First-principles data

- amorphous SiO₂ with a surface OH density of 4.1 nm⁻², reaction O-H* + O-In(OH)2* → (O)2In(OH)* + H2O (condensation; following O-H* + InMe3 → O-InMe2* + CH4 and then O-InMe2* + H2O → O-InMe(OH)* + CH4 and then O-InMe(OH)* + H2O → O-In(OH)2* + CH4; the grafted In is bonded to one O and one OH of the surface), 1.45 nm² cell: r²SCAN+rVV10 (remark: one patch of a glass that a learned potential made) TS bond length of the new H-O bond 1.20 Å, saddle-point distance R(O···H) of the bond broken in the reaction 1.22 Å, saddle-point distance R(In···O) of the bond broken in the reaction 2.14 Å, lower bound on the imaginary frequency of the transition state 780 1/cm
- clean copper (111) surface, reaction H2O → OH* + H* (dissociative adsorption), 0.88 nm² cell: r²SCAN+rVV10 R(H-O) in the transition-state geometry, bond broken 1.40 Å, lower bound on the imaginary frequency of the transition state 1349 1/cm
- (0001)-oriented beta-Si₃N₄ with surface concentrations of 6.0 NH₂/nm2 and 6.0 NH/nm2, reaction N-H* + SiMe(OMe)3 → N-SiMe(OMe)2* + MeOH (first ligand exchange), 1.50 nm² cell: r²SCAN+rVV10 TS bond length of the new H-O bond 1.36 Å, TS bond length of the new Si-N bond 1.81 Å, saddle-point distance R(N···H) of the bond broken in the reaction 1.16 Å, saddle-point distance R(Si···O) of the bond broken in the reaction 2.30 Å, lower bound on the imaginary frequency of the transition state 525 1/cm